With PBEsol+DMFT, we obtain for BaVNiAs2 (I-4m2, tetragonal) a maximum long-time d-shell magnetic moment in the paramagnetic phase of 0.973 μ_B, a largest instantaneous d-shell magnetic moment of 2.107 μ_B and a quasiparticle mass enhancement factor m*/m_b of 1.956. Calculations on a thin film exposing the (100) face of LaPtAuAl2 (thickness ≈ 9 Å, indices referred to the ordered cell) with HSEsol yield an E_vac − E_F of 4.0 eV. Calculations on Hf5Ge3 (P63/mcm) with r²SCAN+D3(BJ)-ATM+SOC yield a D(E) averaged from about 0.4 eV below to about 0.4 eV above E_F of 0.472 states/eV per atom. With BEEF-vdW, we obtain for a two-dimensional structure of PtNb2Se6 (C2/m, monoclinic) (1-layer slab) an E_vac − E_F of 5.4 eV. Calculations on a neutral boron-site vacancy in CaPt6B2 (P-31m, trigonal) (27-atom cell, μ_i = μ_i(pure element)) with r²SCAN+SOC (remark: doubtful: it includes the strain energy of another functional's geometry) yield an E_f of 2.0 eV. Calculations on a neutral germanium-site vacancy (site 5 of 5) in ordered Si0.5Ge0.3125Sn0.1875 (P3m1, trigonal) (cell size N_atoms = 64) with PBEsol (remark: doubtful) yield a net spin magnetisation per cell of 0.454 μ_B and a maximum atom-resolved spin moment of 0.086 μ_B. Calculations on the (010) surface of CaTi2N3 (Immm) (4.1 Å film) with LDA yield a D(E) averaged from about 0.2 eV below to about 0.2 eV above E_F of 0.480 states/eV per atom. Calculations on a neutral gold-site vacancy (site 4 of 4) in Au8Cu3 (C2/m, monoclinic) (copper-rich, 33 atoms/cell) with rev-vdW-DF2 (remark: doubtful: it includes the strain energy of another functional's geometry) yield an E_f of 0.7 eV. Calculations on magnesium replacing arsenic in AsOF (P2_1/c, monoclinic) (1 in every 8 substituted) with rVV10 yield a ΔE_sub of -1.7 eV. Calculations on In substituting for Ga (site 3 of 5) in Ga7BAs4Sb4 (Amm2) (1 in 14) with SevenNet-0+D3(BJ) (machine-learned potential) yield a ΔE_sub of 0.4 eV. With AM05, we obtain for sulfur replacing arsenic (site 4 of 4) in In6AlP3As4 (Cm, monoclinic) (1 in every 12 substituted) a D(E) averaged from about 0.4 eV below to about 0.4 eV above E_F of 0.400 states/eV per atom. Calculations on the Sn3Ge4C(11-20) surface (P3m1, trigonal) (10.1 Å thin film) with HSE06 yield a D(E) averaged from about 0.2 eV below to about 0.2 eV above E_F of 0.217 states/eV per atom. Calculations on Ni substituting for Zn in Cu2ZnGeTe4 (I-4) (1 in 4) with MS-PBEl (remark: doubtful: it includes the strain energy of another functional's geometry) yield a ΔE_sub of 0.7 eV. With PBEsol, we obtain for the Ir2Co(001) surface (I4/mmm, tetragonal) (10.9 Å thin film) a magnetic moment per atom of 0.4 μB/atom. Experiment gives Fe3O4 (Fd-3m) an ordered moment of 3.82 μB (single crystal, for Fe, 298 K, A (tetrahedral) site, 1.2% Ti, room temperature uncertain). Calculations on Fe3O4 (I4_1/amd, tetragonal) with SCAN yield a D(E) averaged from about 0.4 eV below to about 0.4 eV above E_F of 0.490 states/eV per atom, a spin polarisation near the Fermi level of -99.77 % and a maximum atom-resolved spin moment of 4.041 μ_B. With PET-OMat-S (machine-learned potential), we obtain for a neutral Al-on-Y antisite in YCu3Al2 (Cmcm) (24-atom cell, from the pure elements) an E_f of 1.4 eV. With LDA, we obtain for the Mg2CdTe3(010) surface (Cc, monoclinic) (6.8 Å thin film) a computed bandgap energy of 2.1 eV. Calculations on Ba3Zn2Sn3Pb (Cm, monoclinic) with PBEsol yield a mass per unit volume of 6.390 g/cm3, an average nearest-neighbor distance ⟨d_NN⟩ of 2.939 Å, an a-axis lattice constant of 12.88 Å, a b-axis lattice constant of 4.720 Å, a c-axis length of 9.536 Å and an interaxial angle β in the conventional cell of 97.36 deg. With HSE06, we obtain for a neutral H interstitial in YZr5N6 (C2/m) (36-atom cell) a D(E) averaged from about 0.4 eV below to about 0.4 eV above E_F of 0.255 states/eV per atom. With Stillinger-Weber (force field), we obtain for ordered Hg0.4Zn0.6S (Imm2, orthorhombic) a lowest Γ-point phonon frequency excluding acoustic modes (imaginary reported as negative) of 55.10 cm^-1. Calculations on YSc2InN (P4/mmm, tetragonal) with vdW-DF3-opt2 yield a D(E) averaged from about 0.4 eV below to about 0.4 eV above E_F of 0.489 states/eV per atom. With r²SCAN, we obtain for a neutral tungsten-site vacancy in Ta3W2Fe (P4/mmm, tetragonal) (cell size N_atoms = 24) a maximum host-atom displacement Δr_max of 0.051 Å. With HSE06, we obtain for the Au2AgAl(110) surface (P4/mmm, tetragonal) (6.6 Å thin film) (remark: doubtful: it includes the strain energy of another functional's geometry) a specific surface energy of 0.9 J m⁻². Calculations on the (010) surface of Cs2SrPb2Se4 (C2/m) (8.6 Å film) with HSE03 (remark: doubtful: it includes the strain energy of another functional's geometry) yield a specific surface energy of 0.3 J m⁻². With MACE-MPA-0 (machine-learned potential), we obtain for ScTaN2O (Ima2, orthorhombic) (remark: doubtful) a Γ-point frequency of the computational cell's topmost phonon branch of 900.6 cm^-1. With HSE06, we obtain for selenium replacing chlorine (site 1 of 2) in CaHCl2 (P-1, triclinic) (1 in every 20 substituted) an a-axis lattice constant of 4.154 Å, a b-axis lattice constant of 7.200 Å, a c-axis length of 9.651 Å, an average distance from the impurity site to the 3 nearest atoms of 2.920 Å and a relative change in volume per atom of 5.255 %. Calculations on the YTi2Co2(100) surface (I4/mmm, tetragonal) (4.1 Å thin film) with PBEsol yield a specific surface energy of 1.8 J m⁻². With r²SCAN, we obtain for the Ag2GaAl4(11-20) surface (R-3m, rhombohedral) (6.0 Å thin film) an average nearest-neighbor distance ⟨d_NN⟩ of 2.661 Å, a slab thickness d between the centres of the outermost atoms of 4.386 Å and a shortest interatomic distance of 2.623 Å. Calculations on the LiTlSe2(110) surface (I-42d, tetragonal) (6.3 Å thin film) with r²SCAN yield an electron affinity (EA) of 4.4 eV. With r²SCAN+D3(BJ), we obtain for a neutral F interstitial in Hf2Pt2Se5Te3 (Pm) (24-atom cell) a maximum host-atom displacement Δr_max of 1.345 Å. Calculations on Mo2Pd10CuAg3 (Amm2) with MACE-MPA-0 (machine-learned potential) yield a v_t (polycrystal) of 2.388 km/s and a Θ_D (elastic) of 318.9 K. Calculations on niobium replacing tantalum in Ta3W5 (Im-3m, cubic) (1 in every 12 substituted) with rMS-RPBEl (remark: doubtful: it includes the strain energy of another functional's geometry) yield a ΔE_sub of 0.1 eV.